DFT (r2SCAN) run on WTi₉Sc₈B₃₆ (R3̄m) finished: bulk modulus B_0 = 235 GPa
r2SCAN+rVV10, against HSE06's band edges run on wurtzite InSb, Fe atom occupying an In lattice site (Fe_In) finished: E_A − E_V = 0.29 eV, trap depth of the deepest defect level, relative to the nearest band edge = 0.08 eV
GW (G₀W₀@r2SCAN) run on Hf₂RbBr₉ (P2/c) finished: theoretical energy gap = 5.36 eV
optB86b-vdW run on Ta₂S (P4/nmm) finished: E_form = -0.64 eV/atom
DFT (r2SCAN) run on YSb₃Se₆ (R3m) finished: bulk modulus B_0 = 25 GPa
DFT (r2SCAN) run on Mo3N2 (Immm), (010) surface finished: work function φ = 4.48 eV
DFT (r2SCAN) run on VTaO₄ (I4₁md), neutral Ta vacancy (Vac_Ta) finished: change in total supercell magnetisation on introducing a vacancy = -5 μB
the study of adsorption in HSE06 (starting from r2SCAN's structures) run on MgCd7O8 (P3m1), (10-10) surface finished: HSE06 ΔE_ads(H) = -0.91 eV